Calculated properties

Calculations on the breaking of the Si–N bond by two molecules of aqueous HF in a Si(OH)₃-NH₂ cluster representing silicon nitride (3 further explicit waters, etchant at 1 mol/L, its parts already together, associative path) with LC-ωPBE-D3(BJ)/SMD//B3LYP-D4 (remark: this method missed its lab check; the change with temperature is unreliable; ωB97M-V's Si-N barriers are far below those from measured etch rates) yield a log10 of the pseudo-first-order Eyring rate constant per bond in s⁻¹ at 80 °C and 1 mol/L preassociated etchant of 9.8.

Calculations on the splitting of the germanium model compound Ge(GeH₃)F₂-GeH₃ at the Ge-Ge bond by the OH⁻ anion in water (3 further explicit waters, etchant at 1 mol/L, associative path) with r2SCAN-D4/SMD//B3LYP-D4 (remark: this method missed its lab check; the change with temperature is unreliable; ωB97M-V's barriers for Ge and SiGe are far above those from measured etch rates) yield a log₁₀(k_TST/s⁻¹) per bond (80 °C, [etchant] = 1 M) of -1.2.

With ωB97M-V/C-PCM//B3LYP-D4, we obtain for the cleavage of the Si–Si bond in the Si cluster model SiH₂(SiH₃)-SiH₃ by HF in water (3 further explicit waters, etchant at 1 mol/L, direct path with no adduct) (remark: this method missed its lab check; the change with temperature is unreliable) a log₁₀(k_TST/s⁻¹) per bond (80 °C, [etchant] = 1 M) of -5.0.

Calculations on Si–H bond scission by OH⁻(aq) in the Si(OSiH₃)(SiH₃)₂–H cluster representing the native oxide of Si (3 further explicit waters, etchant at 1 mol/L, associative path) with PBE0-D3(BJ)/SMD//B3LYP-D4 (remark: this method missed its lab check; the change with temperature is unreliable; rough, as its top isn't a saddle) yield a log₁₀(k_TST/s⁻¹) per bond (80 °C, [etchant] = 1 M) of 5.8.

Calculations on the aqueous cleavage of the Si-O bond of Si(OH)-O at a bridgehead of the cage Si(OSiH2O)3SiH (a cluster model of SiO2) by water (3 further explicit waters, in pure water, associative path) with PBE0-D3(BJ)/SMD//B3LYP-D4 (remark: this method missed its lab check; the change with temperature is unreliable) yield a per-bond log10 TST rate (rate in s⁻¹) in water alone at T = 80 °C of -2.0 and a per-bond log10 TST rate (rate in s⁻¹) in water alone at T = 160 °C of -1.1.

Calculations on Ga–As oxidation by H₂O₂(aq) in GaAs modeled as the Ga(OH)₂(H₂O)-AsH₂ cluster (4 further explicit waters, etchant at 1 mol/L, multistep oxidation) with ωB97M-V/C-PCM//B3LYP-D4 (remark: this method missed its lab check; the change with temperature is unreliable; probably too high, as this functional overestimates saddles with a long O-O bond; the metal has fewer neighbors than in many solids, so may react far more easily than its film; the metal may hold too few waters; ωB97M-V's barriers on metals are below measured ones) yield a log₁₀(k_TST/s⁻¹) per bond (80 °C, [etchant] = 1 M) of -5.0.

With ωB97M-V/C-PCM//B3LYP-D4, we obtain for aqueous Si-N bond scission in Si(NH₂)₃-NH₂ (a cluster representing silicon nitride) by HF in the presence of H₃O⁺ (3 further explicit waters, etchant at 1 mol/L, its parts already together, associative path) (remark: this method missed its lab check; the change with temperature is unreliable; ωB97M-V's Si-N barriers are far below those from measured etch rates) a log10 of the pseudo-first-order Eyring rate constant per bond in s⁻¹ at 80 °C and 1 mol/L preassociated etchant of 7.8.

Calculations on Si–O bond cleavage in Si(OH)₂F-OSi(OH)₃ (a cluster model of SiO₂) by HF₂⁻ in aqueous solution (3 further explicit waters, etchant at 1 mol/L, associative path) with DLPNO-CCSD(T)/CBS//B3LYP-D4 plus ωB97M-V/SMD solvation (remark: this method missed its lab check; the change with temperature is unreliable) yield a log₁₀(k_TST/s⁻¹) per bond (80 °C, [etchant] = 1 M) of 5.4.

Calculations on the aqueous oxidation of the Ge-H bond of Ge(GeH3)2(OH)-H (a cluster model of germanium) by peracetic acid (3 further explicit waters, etchant at 1 mol/L, one-step oxidation) with ωB97M-V/C-PCM//B3LYP-D4 (remark: this method missed its lab check; the change with temperature is unreliable; B3LYP-D4 and ωB97M-V disagree, so the saddle may be misplaced; probably too high, as this functional overestimates saddles with a long O-O bond; ωB97M-V's barriers for Ge and SiGe are far above those from measured etch rates) yield a log₁₀(k_TST/s⁻¹) per bond (80 °C, [etchant] = 1 M) of -6.9.

With ωB97M-V/C-PCM//B3LYP-D4, we obtain for the aqueous cleavage of the B-N bond of B(OH)2-NHBH2 (a cluster model of boron nitride) by OH⁻ (3 further explicit waters, etchant at 1 mol/L, associative path) (remark: this method missed its lab check; the change with temperature is unreliable) a log₁₀(k_TST/s⁻¹) per bond (80 °C, [etchant] = 1 M) of -0.6.

With DLPNO-CCSD(T)/CBS//B3LYP-D4 plus ωB97M-V/SMD solvation, we obtain for the aqueous reaction between the OH⁻ anion and SiH(SiH₃)₂-H (a cluster analogue of silicon) that breaks the Si–H bond (4 further explicit waters, etchant at 1 mol/L, associative path) (remark: this method missed its lab check; the change with temperature is unreliable) a log₁₀(k_TST/s⁻¹) per bond (80 °C, [etchant] = 1 M) of -0.6.

With LC-ωPBE-D3(BJ)/SMD//B3LYP-D4, we obtain for the Ti-N bond-breaking reaction in wet etching of an oxidized titanium nitride surface (modeled as the cluster Ti(OH)₃-NHTi(OH)₃) by aqueous HF (3 further explicit waters, etchant at 1 mol/L, a path on which the metal first binds the new group) (remark: this method missed its lab check; the change with temperature is unreliable; the metal has fewer neighbors than in many solids, so may react far more easily than its film; the metal may hold too few waters; ωB97M-V's barriers on metals are below measured ones; forms with a further bridge, which can be much lower, were left out) a log₁₀(k_TST/s⁻¹) per bond (80 °C, [etchant] = 1 M) of 9.4.

Calculations on the aqueous cleavage of the Si-O bond of Si(OH)3-OSi(OH)3 (a cluster model of SiO2) by acid hydrolysis with H3O⁺ (2 further explicit waters, etchant at 1 mol/L, associative path) with ωB97M-V/C-PCM//B3LYP-D4 (remark: this method missed its lab check; the change with temperature is unreliable; probably too high, as the hydronium must stay beside the bond) yield a log₁₀(k_TST/s⁻¹) per bond (80 °C, [etchant] = 1 M) of 0.5 and a log₁₀(k_TST/s⁻¹) per bond (160 °C, [etchant] = 1 M) of 1.1.

Calculations on the wet-etch step in which aqueous HF and H₃O⁺ together break the Ge-O bond of the SiGe oxide model Ge(OH)₃-OSi(OH)₃ (3 further explicit waters, etchant at 1 mol/L, its parts already together, associative path) with r2SCAN-D4/SMD//B3LYP-D4 (remark: this method missed its lab check; the change with temperature is unreliable) yield a log10 of the pseudo-first-order Eyring rate constant per bond in s⁻¹ at 80 °C and 1 mol/L preassociated etchant of 7.4.

With PBE0-D3(BJ)/SMD//B3LYP-D4, we obtain for the aqueous oxidation of the Si-As bond of SiH2(OH)-AsH2 (a cluster model of arsenic-doped silicon) by H2O2 (3 further explicit waters, etchant at 1 mol/L, multistep oxidation) (remark: this method missed its lab check; the change with temperature is unreliable) a log₁₀(k_TST/s⁻¹) per bond (80 °C, [etchant] = 1 M) of -1.2.

With LC-ωPBE-D3(BJ)/SMD//B3LYP-D4, we obtain for Si–N bond cleavage in Si(CH₃)(NH₂)₂-NHSiH₃ (a cluster model of SiCN) by OH⁻ in aqueous solution (3 further explicit waters, etchant at 1 mol/L, associative path) (remark: this method missed its lab check; the change with temperature is unreliable; ωB97M-V's Si-N barriers are far below those from measured etch rates) a log₁₀(k_TST/s⁻¹) per bond (80 °C, [etchant] = 1 M) of 0.0.

Calculations on the aqueous cleavage of the Si-N bond of Si(NHSiH3)3-NH2 (a cluster model of silicon nitride) by NH2O⁻ (3 further explicit waters, etchant at 1 mol/L, associative path) with ωB97M-V/C-PCM//B3LYP-D4 (remark: this method missed its lab check; the change with temperature is unreliable; a lower path may exist; ωB97M-V's Si-N barriers are far below those from measured etch rates) yield a log₁₀(k_TST/s⁻¹) per bond (80 °C, [etchant] = 1 M) of 1.4.

With ωB97M-V/C-PCM//B3LYP-D4, we obtain for the aqueous cleavage of the Ga-N bond of Ga(OH)2(H2O)-NHGa(OH)2(H2O) (a cluster model of GaN) by HF with H3O⁺ (3 further explicit waters, etchant at 1 mol/L, its parts already together, a path on which the metal first binds the new group) (remark: this method missed its lab check; the change with temperature is unreliable; the metal has fewer neighbors than in many solids, so may react far more easily than its film; the metal may hold too few waters; ωB97M-V's barriers on metals are below measured ones; forms with a further bridge, which can be much lower, were left out) a log10 of the pseudo-first-order Eyring rate constant per bond in s⁻¹ at 80 °C and 1 mol/L preassociated etchant of 0.8.

With LC-ωPBE-D3(BJ)/SMD//B3LYP-D4, we obtain for the aqueous cleavage of the Si-O bond of Si(OSi(OH)3)(OH)2-OSi(OH)3 (a cluster model of SiO2) by HF with H3O⁺ (3 further explicit waters, etchant at 1 mol/L, its parts already together, associative path) (remark: this method missed its lab check; the change with temperature is unreliable) a log10 of the pseudo-first-order Eyring rate constant per bond in s⁻¹ at 80 °C and 1 mol/L preassociated etchant of 2.3.

Calculations on the Hf-N bond-breaking reaction in wet etching of an oxidized hafnium nitride surface (modeled as the cluster Hf(OH)₃-NH₂) by aqueous HF (3 further explicit waters, etchant at 1 mol/L, a path on which the metal first binds the new group) with PBE0-D3(BJ)/SMD//B3LYP-D4 (remark: this method missed its lab check; the change with temperature is unreliable; the metal has fewer neighbors than in many solids, so may react far more easily than its film; the metal may hold too few waters; ωB97M-V's barriers on metals are below measured ones) yield a log₁₀(k_TST/s⁻¹) per bond (80 °C, [etchant] = 1 M) of 4.7.

With ωB97M-V/C-PCM//B3LYP-D4, we obtain for Si–Si bond scission in Si(SiH₃)F₂-SiH₃ (Si cluster model) by aqueous HF in the presence of HCl (3 further explicit waters, etchant at 1 mol/L, its parts already together, associative path) (remark: this method missed its lab check; the change with temperature is unreliable) a log10 of the pseudo-first-order Eyring rate constant per bond in s⁻¹ at 80 °C and 1 mol/L preassociated etchant of -7.8.

Calculations on the HF-assisted oxidation by H₂O₂ in water of the Si-Ge bond in a SiH₂(GeH₃)-GeH₃ cluster representing SiGe (3 further explicit waters, etchant at 1 mol/L, its parts already together, one-step oxidation) with PBE0-D3(BJ)/SMD//B3LYP-D4 (remark: this method missed its lab check; the change with temperature is unreliable; ωB97M-V's barriers for Ge and SiGe are far above those from measured etch rates) yield a log10 of the pseudo-first-order Eyring rate constant per bond in s⁻¹ at 80 °C and 1 mol/L preassociated etchant of -5.3.

With PBE0-D3(BJ)/SMD//B3LYP-D4, we obtain for the aqueous cleavage of the Si-O bond of SiF-O at a corner of the cage Si4O6, whose other corners bear H (a cluster model of SiO2) by HF with H3O⁺ (3 further explicit waters, etchant at 1 mol/L, its parts already together, associative path) (remark: this method missed its lab check; the change with temperature is unreliable) a log10 of the pseudo-first-order Eyring rate constant per bond in s⁻¹ at 80 °C and 1 mol/L preassociated etchant of 4.0.

With PBE0-D3(BJ)/SMD//B3LYP-D4, we obtain for the aqueous cleavage of the Si-O bond of Si(C2H5)(OH)2-OSiH3 (a cluster model of a low-k film or a silane's monolayer) by OH⁻ (3 further explicit waters, etchant at 1 mol/L, associative path) (remark: this method missed its lab check; the change with temperature is unreliable) a log₁₀(k_TST/s⁻¹) per bond (80 °C, [etchant] = 1 M) of 1.7.